Computed values

cubic Laves phase LaFe₂, neutral lanthanum-on-iron antisite defect, 24-atom cell
functional: PBEsol+DMFT
largest lasting moment of a d shell in the paramagnet: 1.750 μB
largest instantaneous moment of a d shell: 2.363 μB

BaFeO₆I (P312, trigonal), neutral oxygen vacancy, 27-atom cell
functional: PBEsol+DMFT
remark: not the ground state
largest lasting moment of a d shell in the paramagnet: 4.708 μB
largest instantaneous moment of a d shell: 4.736 μB

Mg₂CuAs₂O₈ (P-1, triclinic)
functional: PBEsol+DMFT
largest lasting moment of a d shell in the paramagnet: 0.863 μB
largest instantaneous moment of a d shell: 0.941 μB

TaWS2Te2 (P-6m2), Nb substituting for Ta, 25% Nb
functional: PBEsol+DMFT
largest lasting moment of a d shell in the paramagnet: 0.223 μB
largest instantaneous moment of a d shell: 1.703 μB

CoZnSb (F-43m), Pb substituting for Sb, 1 in 8
functional: PBEsol+DMFT
largest lasting moment of a d shell in the paramagnet: 0.212 μB
largest instantaneous moment of a d shell: 1.338 μB

(100)-oriented TiSiO₄ surface (P-42₁m, tetragonal), 8.7 Å film
functional: PBEsol+DMFT
largest lasting moment of a d shell in the paramagnet: 0.026 μB
largest instantaneous moment of a d shell: 1.183 μB

TaNbFe2B2 (Amm2), Co substituting for Fe (next to 1 B, 4 Fe, 1 Nb and 4 Ta), 1 in 10
functional: PBEsol+DMFT
largest lasting moment of a d shell in the paramagnet: 1.858 μB
largest instantaneous moment of a d shell: 2.354 μB

Mg2Sc3MnS8 (R-3m), neutral Mg-on-Sc antisite, 28-atom cell
functional: PBEsol+DMFT
largest lasting moment of a d shell in the paramagnet: 3.645 μB
largest instantaneous moment of a d shell: 3.813 μB

(001)-oriented TiNiSi-type MnCoGe surface, 7.0 Å film
functional: PBEsol+DMFT
largest lasting moment of a d shell in the paramagnet: 3.288 μB
largest instantaneous moment of a d shell: 3.497 μB

V₂O₅ (Cc, monoclinic), neutral oxygen vacancy (site 4 of 5), 28-atom cell
functional: PBEsol+DMFT
largest lasting moment of a d shell in the paramagnet: 0.855 μB
largest instantaneous moment of a d shell: 1.640 μB

CuO (P42/mmc), F substituting for O, 25% F
functional: PBEsol+DMFT
largest lasting moment of a d shell in the paramagnet: 0.496 μB
largest instantaneous moment of a d shell: 0.799 μB

(100)-oriented BaNi₂SnSb surface (P4/nmm, tetragonal), 4.5 Å film
functional: PBEsol+DMFT
largest lasting moment of a d shell in the paramagnet: 0.136 μB
largest instantaneous moment of a d shell: 0.974 μB
mass enhancement of the quasiparticles: 1.321

MoSi2-type Ti₂Pd (I4/mmm, tetragonal), lutetium substituting for titanium, 1 in 18
functional: PBEsol+DMFT
largest lasting moment of a d shell in the paramagnet: 0.116 μB
largest instantaneous moment of a d shell: 1.672 μB

MgVO₂ (C2/m, monoclinic), yttrium substituting for magnesium, 1 in 8
functional: PBEsol+DMFT
largest lasting moment of a d shell in the paramagnet: 2.886 μB
largest instantaneous moment of a d shell: 2.964 μB

MnVP₂O₈F₂ (P-1, triclinic)
functional: PBEsol+DMFT
largest lasting moment of a d shell in the paramagnet: 3.921 μB
largest instantaneous moment of a d shell: 4.003 μB

FeAuZn (P4/nmm), (101) surface, 11.3 Å film
functional: PBEsol+DMFT
largest lasting moment of a d shell in the paramagnet: 2.644 μB
largest instantaneous moment of a d shell: 2.793 μB

juangodoyite Na2CuC2O6 (P21/c), Ag substituting for Na, 1 in 8
functional: PBEsol+DMFT
largest lasting moment of a d shell in the paramagnet: 0.840 μB
largest instantaneous moment of a d shell: 0.931 μB

Sc₃Fe₄Ge₂Si₂ (Immm, orthorhombic)
functional: PBEsol+DMFT
remark: not the ground state
largest lasting moment of a d shell in the paramagnet: 1.105 μB
largest instantaneous moment of a d shell: 2.016 μB

CaMnAsH (P4/nmm, tetragonal), neutral calcium vacancy, 32-atom cell
functional: PBEsol+DMFT
largest lasting moment of a d shell in the paramagnet: 3.588 μB
largest instantaneous moment of a d shell: 3.747 μB

(100)-oriented TiPt₇ surface (I4/mmm, tetragonal), 5.8 Å film
functional: PBEsol+DMFT
largest lasting moment of a d shell in the paramagnet: 0.055 μB
largest instantaneous moment of a d shell: 1.552 μB
mass enhancement of the quasiparticles: 1.011

Nb₅V₂CN₆ (P3m1, trigonal), phosphorus substituting for nitrogen (site 2 of 6), 16.7% P
functional: PBEsol+DMFT
largest lasting moment of a d shell in the paramagnet: 0.075 μB
largest instantaneous moment of a d shell: 1.791 μB

Pb₃Mn₃P₂TeO₁₄ (P321, trigonal)
functional: PBEsol+DMFT
remark: not the ground state
largest lasting moment of a d shell in the paramagnet: 4.840 μB
largest instantaneous moment of a d shell: 4.856 μB

(001)-oriented IrNiO₄ surface (P2/c, monoclinic), 10.0 Å film
functional: PBEsol+DMFT
largest lasting moment of a d shell in the paramagnet: 0.995 μB
largest instantaneous moment of a d shell: 1.541 μB
mass enhancement of the quasiparticles: 3.103

LuFe₂ (P6₃/mmc, hexagonal), titanium substituting for lutetium, 25% Ti
functional: PBEsol+DMFT
largest lasting moment of a d shell in the paramagnet: 0.949 μB
largest instantaneous moment of a d shell: 2.009 μB

BiFeAl₂O₆ (R3, rhombohedral)
functional: PBEsol+DMFT
remark: not the ground state
largest lasting moment of a d shell in the paramagnet: 4.755 μB
largest instantaneous moment of a d shell: 4.777 μB

Sc₃CoZn₂ (P4/mmm, tetragonal), neutral scandium vacancy (next to 4 Co, 6 Sc and 4 Zn), 24-atom cell
functional: PBEsol+DMFT
largest lasting moment of a d shell in the paramagnet: 0.303 μB
largest instantaneous moment of a d shell: 1.453 μB

WMo₂CrC₄ (Imm2, orthorhombic)
functional: PBEsol+DMFT
largest lasting moment of a d shell in the paramagnet: 0.091 μB
largest instantaneous moment of a d shell: 1.860 μB
mass enhancement of the quasiparticles: 1.097

Sc₂Fe₃Ir (R-3m, rhombohedral), neutral scandium-on-iridium antisite defect, 24-atom cell
functional: PBEsol+DMFT
largest lasting moment of a d shell in the paramagnet: 1.357 μB
largest instantaneous moment of a d shell: 2.181 μB

(110)-oriented WMn₂Ga surface (Fm-3m, cubic), 8.3 Å film
functional: PBEsol+DMFT
largest lasting moment of a d shell in the paramagnet: 1.853 μB
largest instantaneous moment of a d shell: 2.609 μB
mass enhancement of the quasiparticles: 2.961

RuPt₂ (I4/mmm, tetragonal)
functional: PBEsol+DMFT
largest lasting moment of a d shell in the paramagnet: 0.313 μB
largest instantaneous moment of a d shell: 1.623 μB

YFeGe (I4/mmm, tetragonal)
functional: PBEsol+DMFT
largest lasting moment of a d shell in the paramagnet: 0.442 μB
largest instantaneous moment of a d shell: 1.795 μB

(100)-oriented VCo₃Ni₄ surface (I4/mmm, tetragonal), 3.4 Å film
functional: PBEsol+DMFT
largest lasting moment of a d shell in the paramagnet: 1.673 μB
largest instantaneous moment of a d shell: 2.220 μB